Calculated properties

Calculations on a two-dimensional crystal of titanium sulfide TiS3 [P2_1/m, monoclinic] (1L) with GLLB-SC yield a computed Eg of 0.81 eV. When bulk TiS3 (P21/m) is measured, the band gap is 1.3 eV. Calculations on a two-dimensional crystal of RhAsI [P3m1, trigonal] (1L) with PBE+D3(BJ) yield a cleaving energy of 0.79 J/m². Calculations on the (0 0 1) face of VO2(B) [C2/m, monoclinic] (film 6.2 angstroms in thickness) with revPBE yield an E_vac − EF of 4.14 eV. Experiment gives VO2 (P21/c) a work function of 4.81 eV. Calculations on the (11-20) surface of Mg2LaTaO6 [R-3] (11.1 Å film) with RPBE yield a conduction band minimum below the vacuum level of 1.51 eV. With PET-OMat-S+D3(BJ) (machine-learned potential), we obtain for a two-dimensional crystal of zirconium sulfide ZrS2 [P-3m1, trigonal] (5-layer slab) a cleaving energy of 0.44 J/m². With PET-OMat-S (machine-learned potential), we obtain for a neutral As-on-In antisite defect in indium arsenide InAs [P3m1, trigonal] (36-atom host supercell, As-rich regime) a defect formation energy of 0.92 eV. With r2SCAN meta-GGA, we obtain for a neutral Y vacancy in Y-Ga compound YGa2 [P6/mmm, hexagonal] (24-atom host supercell, Y-rich regime) (remark: doubtful: it includes the strain energy of another functional's geometry) a defect formation energy of 4.07 eV. Calculations on a two-dimensional crystal of cadmium hafnium chloride CdHfCl6 [R3, rhombohedral] (3-layer slab) with MACE-MPA-0+D3(BJ) (machine-learned potential) yield a cleaving energy of 0.20 J/m². With DFT (PBE), we obtain for the (1 0 0) face of Pd-Ni compound Pd2Ni3 [C2/m, monoclinic] (film 3.7 angstroms in thickness) a net magnetic moment μ of 0.67 Bohr magnetons per atom. With rev-vdW-DF2, we obtain for a two-dimensional crystal of cadmium lead oxide CdPbO2 [P4mm, tetragonal] (2-layer slab) a cleaving energy of 0.35 J/m². Calculations on the (110) surface of MoReS2Te2 [Imm2] (10.0 Å film) with DFT (PBEsol) yield a computed min. direct gap of 0.307 eV. Calculations on the (110) surface of TiVC2 [P4/mmm] (16.8 Å film) with PET-OMAD-S (machine-learned potential) yield a surface energy of 1.60 J/m². Calculations on the copper aluminum iodide CuAlI4 [C2/m, monoclinic] with HSE06 hybrid DFT yield a computed min. direct gap of 1.827 eV. With DFT (PBE), we obtain for the (1 0 0) face of zinc tin oxide ZnSnO3 [C2/m, monoclinic] (film 6.3 angstroms in thickness) an ionization potential (IP) of 6.22 eV. With DFT (PBEsol), we obtain for the (1 0 0) face of In2NP [Pmn2_1, orthorhombic] (film 7.6 angstroms in thickness) an ionization potential (IP) of 5.28 eV. Calculations on Ge on the Ga site (site 5 of 6) in InGa3TeSe3 [P1, triclinic] (sublattice concentration 1/12) with PBE+D3(BJ) yield a computed energy gap between occupied and unoccupied states of 0.000 eV.